Simulation summary

Within HSE06, the neutral point defect Va_Si (site 4 of 7) in Sn5Si7 (Pmm2) (24-atom supercell, Sn-rich conditions) (remark: doubtful: it includes the strain energy of another functional's geometry) is found to have a formation energy of 3.0 eV. Within PET-OMAD-S (machine-learned potential), a neutral Cu-on-Au antisite (site 5 of 5) in Au12Cu3Zn (P4/mmm) (32-atom cell, from the pure elements) is found to have a formation energy of 0.0 eV. Within HSE06, the neutral point defect Va_Pb (site 1 of 3) in Pb5Sn3Te8 (Cmmm) (32-atom supercell, elemental reference states) (remark: doubtful: it includes the strain energy of another functional's geometry) is found to have a formation energy of 2.1 eV. Within r2SCAN+SOC, the neutral point defect Al_Zr in Zr2TiAl3 (P6_3/mmc) (36-atom supercell, elemental reference states) is found to have a formation energy of 1.0 eV. Within mBEEF, a neutral Al vacancy in RuRhAlSi (F-43m) (32-atom cell, from the pure elements) (remark: doubtful: it includes the strain energy of another functional's geometry) is found to have a formation energy of 1.0 eV. Within HSE06, a neutral Ca vacancy in Ca2Rh3AlSi4 (P-4m2) (30-atom cell, from the pure elements) (remark: doubtful: it includes the strain energy of another functional's geometry) is found to have a formation energy of 3.6 eV. The neutral point defect Va_O (next to 1 Hf and 1 Sc) in Ba3ScHf2O9 (P-3m1) (30-atom supercell, elemental reference states) was studied in MACE-MPA-0 (machine-learned potential), where its formation energy equals 1.2 eV. The neutral point defect Va_Au (site 1 of 2) in Sr2Au3Bi (Fmmm) (36-atom supercell, elemental reference states) was studied in HSE06 (remark: doubtful: it includes the strain energy of another functional's geometry), where its formation energy equals 0.9 eV. Within WC, the neutral point defect O_i in La2Ru3Co (R-3m) (24-atom supercell, elemental reference states) (remark: doubtful: it includes the strain energy of another functional's geometry) is found to have a formation energy of -2.2 eV. A neutral Pd vacancy in Ba2Pd6GaAs (R-3m) (30-atom cell, from the pure elements) was studied in PET-OMAD-S (machine-learned potential), where its formation energy equals 1.0 eV. A neutral H interstitial in Hf3GeO8 (P2/m) (24-atom cell, from the pure elements) was studied in PBEsol, where its formation energy equals 1.0 eV. A neutral O vacancy (next to 2 Ru) in Ba2TiRuO6 (P4/mmm) (40-atom cell, from the pure elements) was studied in SevenNet-l3i5 (machine-learned potential), where its formation energy equals 3.4 eV. Within PBEsol, the neutral point defect Va_S (site 1 of 3) in Zn6S3Se2Te (Cm) (36-atom supercell, elemental reference states) is found to have a formation energy of 3.6 eV. The neutral point defect I_Cu in Cu2ZnI4 (I-42m) (35-atom supercell, elemental reference states) was studied in PBEsol, where its formation energy equals 1.1 eV. The neutral point defect S_Se in Sc4SeS3 (Cmmm) (32-atom supercell, elemental reference states) was studied in LDA (remark: doubtful: it includes the strain energy of another functional's geometry), where its formation energy equals -0.6 eV. The neutral point defect Po_Se in Po2Bi2Se (R-3m) (35-atom supercell, elemental reference states) was studied in r2SCAN+D3(BJ), where its formation energy equals 0.8 eV. Within r2SCAN, the neutral point defect Ti_Sc (next to 4 Hf and 8 Zr) in Sc2HfZr4Ti (P4/mmm) (32-atom supercell, elemental reference states) is found to have a formation energy of 0.1 eV. The neutral point defect Al_Zr in Zr2Al2Si2C5 (R-3m) (33-atom supercell, elemental reference states) was studied in HSE06 (remark: doubtful: it includes the strain energy of another functional's geometry), where its formation energy equals 2.6 eV. Within vdW-DF2, the neutral point defect Sb_As (site 3 of 4) in Ga4BAs4Sb (R3m) (40-atom supercell, elemental reference states) is found to have a formation energy of 0.6 eV. A neutral Bi vacancy (next to 1 Se and 5 Te) in Bi3Sb3Se2Te7 (P1) (30-atom cell, from the pure elements) was studied in LDA (remark: doubtful: it includes the strain energy of another functional's geometry), where its formation energy equals 2.2 eV. The neutral point defect Va_La (site 2 of 2) in La5GaTe8 (I-4) (28-atom supercell, elemental reference states) was studied in HSE06 (remark: doubtful: it includes the strain energy of another functional's geometry), where its formation energy equals 5.9 eV. Within AM05, the neutral point defect Va_F in LiTl2GaF6 (P-3m1) (30-atom supercell, elemental reference states) (remark: doubtful: it includes the strain energy of another functional's geometry) is found to have a formation energy of 5.2 eV. A neutral V-on-Ni antisite (site 3 of 3) in V3Ni5 (Pbam) (32-atom cell, Ni-rich) was studied in PBEsol, where its formation energy equals 1.3 eV. The neutral point defect Va_Sc (site 2 of 2) in Sc3Pd12Sn (P4/mmm) (32-atom supercell, elemental reference states) was studied in r2SCAN, where its formation energy equals 5.1 eV. The neutral point defect Va_Sc (site 1 of 2) in Sc3ZrGa12 (P4/mmm) (32-atom supercell, elemental reference states) was studied in SOGGA (remark: doubtful: it includes the strain energy of another functional's geometry), where its formation energy equals 2.8 eV. Within HSE06, a neutral Hf vacancy (13-fold site) in Hf6IrSb2 (P31m) (27-atom cell, from the pure elements) (remark: doubtful: it includes the strain energy of another functional's geometry) is found to have a formation energy of 2.7 eV. Within HSE06, the neutral point defect Va_Te in Pd5Ag2Te (I4mm) (32-atom supercell, elemental reference states) (remark: doubtful: it includes the strain energy of another functional's geometry) is found to have a formation energy of 3.4 eV. Within LDA, a neutral B-on-P antisite in B2NP (P-4m2) (64-atom cell, from the pure elements) (remark: doubtful: it includes the strain energy of another functional's geometry) is found to have a formation energy of 1.2 eV. The neutral point defect Va_Al in Zr4GaAl (P4/mcc) (24-atom supercell, elemental reference states) was studied in r2SCAN, where its formation energy equals 2.5 eV. Within MACE-MPA-0+D3(BJ) (machine-learned potential), the neutral point defect Va_Ga (next to 1 Ga, 2 S and 1 Te) in a sheet of Ga4TeSeS2 (32-atom supercell, elemental reference states) is found to have a formation energy of 1.8 eV. Within HSE06, the neutral point defect Zn_Cd (site 3 of 4) in Cd4Zn2Se5Te (P3m1) (36-atom supercell, elemental reference states) is found to have a formation energy of -0.3 eV. Within SevenNet-l3i5 (machine-learned potential), the neutral point defect Va_Ti (4-fold site) in Ti4GaC2 (Cmcm) (42-atom supercell, elemental reference states) is found to have a formation energy of 5.1 eV.